Crystal & Symmetry & System & Functional & Result \\
\hline
Ni4GeSi3 & R3 & +1.2% biaxial strain in the (0001) plane & DFT (r2SCAN) & V/N 11.7 A^3/atom \\
hexagonal SiGe & P$\bar{6}$m2 & biaxially strained by -1.5% in the (10$\bar{1}$0) plane, cell otherwise fixed & DFT-PBE & calculated lowest direct band-gap energy E$_{dir}$ 0.357 eV \\